With SCAN+rVV10, we obtain for tetragonal SrGa₄Ge₃ (P4/mmm, #123) (remark: doubtful: it includes the strain energy of another functional's geometry) a ΔEf of -0.12 eV per atom.